[DFT-r2SCAN] LiInO₂ (space group P3m1, no. 156): energy of formation = -1.98 eV/atom
[rSCAN] WPtCuZn (space group F-43m) (remark: doubtful: it includes the strain energy of another functional's geometry): energy of formation = 0.12 eV/atom
[optB86b-vdW] Al₂NP (space group Pmm2, no. 25): energy of formation = -0.89 eV/atom
[rev-vdW-DF2] Se2PtS6 (space group C2/m): energy of formation = -0.11 eV/atom
[DFT-r2SCAN] BaPdZnIn (space group R3m, no. 160): energy of formation = -0.53 eV/atom
[DFT-r2SCAN] ordered Mg₀.₂₅Cd₀.₅Zn₀.₂₅Se (space group P3m1, no. 156): energy of formation = -0.94 eV/atom
[r2SCAN+SOC] ordered CdSe₀.₈Te₀.₂ (space group I4/mmm, no. 139) (remark: doubtful: it includes the strain energy of another functional's geometry): energy of formation = -0.59 eV/atom
[WC] Cs₂H₂SSe (space group Pm, no. 6) (remark: doubtful: it includes the strain energy of another functional's geometry): energy of formation = -0.76 eV/atom
[DFT-HSE06] Rb₄H₄TeS₃ (space group Cm, no. 8): energy of formation = -0.63 eV/atom
[vdW-DF2] CdGaF₆ (space group R-3, no. 148) (remark: doubtful: it includes the strain energy of another functional's geometry): energy of formation = -2.16 eV/atom
[DFT-PBEsol] alpha-Zr₂N₂S: energy of formation = -1.85 eV/atom
[r2SCAN+D3(BJ)] Mg3S2Se (space group Immm): energy of formation = -1.67 eV/atom
[PBEsol+D3(BJ)] CaO (space group Pm-3m): energy of formation = -2.89 eV/atom; vs experiment: CaO (NaCl type, Fm-3m): formation enthalpy = -635.5 kJ/mol
[DFT (LDA)] Hf₂TaVS₄Se₄ (space group C2/m, no. 12) (remark: doubtful: it includes the strain energy of another functional's geometry): energy of formation = -1.21 eV/atom
[vdW-DF-cx] VMo3 (space group Fm-3m) (remark: doubtful: it includes the strain energy of another functional's geometry): energy of formation = -0.10 eV/atom
[SG4] ordered Zr₀.₅Ti₀.₅PtCuIn (space group P-4m2, no. 115): energy of formation = -0.55 eV/atom
[PET-MAD-S 1.6 (machine-learned potential)] Ge2SnN4 (space group R3m): energy of formation = 0.03 eV/atom
[GAM] AuC4N3 (space group Ima2) (remark: doubtful: it includes the strain energy of another functional's geometry): energy of formation = 0.49 eV/atom
[DFT-HSE06] Ca₂AuGa (space group Fm-3m, no. 225): energy of formation = -0.54 eV/atom
[DFT-PBEsol] In₃AlGa₂P₆ (space group C2/m, no. 12): energy of formation = -0.08 eV/atom
[SevenNet-0 (machine-learned potential)] Lu₂BiSbO₈ (space group C2, no. 5): energy of formation = -2.23 eV/atom
[DFT (LDA)] Ba₂AlNbO₆ (space group Fm-3m, no. 225) (remark: doubtful: it includes the strain energy of another functional's geometry): energy of formation = -3.35 eV/atom
[DFT (LDA)] GaClBrI (space group P21/m): energy of formation = -0.98 eV/atom
[rev-vdW-DF2] TiRu₂In (space group Fm-3m, no. 225): energy of formation = -0.31 eV/atom
[PET-OMAD-S (machine-learned potential)] ordered CdS₀.₇₅Se₀.₂₅ (space group Cm, no. 8): energy of formation = -0.61 eV/atom
[DFT-r2SCAN] YPt₂Pd (space group P4/mmm, no. 123): energy of formation = -1.02 eV/atom
[SevenNet-0+D3(BJ) (machine-learned potential)] Sr₂MgTeO₆ (space group C2/m, no. 12): energy of formation = -2.48 eV/atom
[DFT-PBEsol] BaAl₂SnO₆ (space group R-3, no. 148): energy of formation = -2.65 eV/atom
[DFT-r2SCAN] ordered PdIn₀.₂₅Ga₀.₇₅Sn (space group P-43m, no. 215): energy of formation = -0.39 eV/atom
[GAM] Cu2Ga2Al (space group P-3m1): energy of formation = -0.01 eV/atom
[mBEEF] Ta₄Cr₃RuN₄ (space group I4mm, no. 107): energy of formation = -0.66 eV/atom
[DFT-HSE06] YAu₂Sn (space group I4/mmm, no. 139): energy of formation = -0.71 eV/atom